First-principles data

triclinic As1 Au2 S4 Sb1 (P1), (010) plane strained biaxially by -1% by PBEsol (remark: without LO-TO splitting) -> highest optical phonon frequency at Γ 404 cm⁻¹
Ba3Ti2Se6 (I4/mmm), on the lattice of Ba3Ti2S6 by r²SCAN (remark: without LO-TO splitting) -> highest optical phonon frequency at Γ 323 cm⁻¹
α-TiNBr (Pmmn) by rev-vdW-DF2 (remark: without LO-TO splitting) -> highest optical phonon frequency at Γ 638 cm⁻¹
orthorhombic Mn5 Pt1 (Cmmm) by PBEsol (remark: doubtful; without LO-TO splitting) -> highest optical phonon frequency at Γ 275 cm⁻¹
tetragonal Ga1 Sn1 Zn5 (P4/mmm) by HSE06 (remark: without LO-TO splitting) -> highest optical phonon frequency at Γ 185 cm⁻¹
BeCd3TeS3 (R3m), on the lattice of BeHg3TeS3 by PET-MAD-S 1.6 (machine-learned potential) (remark: without LO-TO splitting) -> highest optical phonon frequency at Γ 464 cm⁻¹
hexagonal As2 Au1 Ba2 Li1 (P-6m2) by PET-OMat-S (machine-learned potential) (remark: without LO-TO splitting) -> highest optical phonon frequency at Γ 327 cm⁻¹
orthorhombic Ag1 Se3 Ta1 (Cmcm) by r²SCAN (remark: without LO-TO splitting) -> highest optical phonon frequency at Γ 238 cm⁻¹
ScRh2NiB (P4/mmm), -3% biaxial strain in the (110) plane by r²SCAN (remark: without LO-TO splitting) -> highest optical phonon frequency at Γ 717 cm⁻¹
HfNbAsP (P-6m2) by PBEsol (remark: without LO-TO splitting) -> highest optical phonon frequency at Γ 413 cm⁻¹
orthorhombic ordered Sn0.2Si0.8C (Imm2) by PET-OMat-S (machine-learned potential) (remark: without LO-TO splitting) -> highest optical phonon frequency at Γ 845 cm⁻¹
Al4CO4 (I-4) by HISS (remark: without LO-TO splitting) -> highest optical phonon frequency at Γ 867 cm⁻¹